ZrFeCoGa [F-43m] was studied in optPBE-vdW, where its elastic stiffness coefficient c44 equals 89.56 GPa, its Hill-averaged Poisson ratio equals 0.279, its longitudinal sound velocity v_l (polycrystalline) equals 5.892 km/s, its aggregate shear-wave velocity V_S equals 3.261 km/s and its Debye characteristic temperature from elastic data equals 450.3 K. Ca2Ti2As2OCl2 [No. 139] (+0.75% biaxial strain in the (001) plane) was studied in PET-OMat-S (machine-learned potential), where its E(ε) − E(0) equals 1.235 meV/atom and its mean in-plane normal stress in the tension-positive convention equals 1.331 GPa. Within DFT (PBEsol), Hf3Co2Cu2 [No. 139] (at 3 GPa) (remark: doubtful: two programs disagree under PBEsol) is found to have a largest atomic spin magnetic moment of 0.456 μ_B. Within HISS, C18H12N4 [No. 2] (at 2 GPa) (remark: doubtful) is found to have a direction-averaged hole mass m_h (harmonic mean) of 0.595 m0.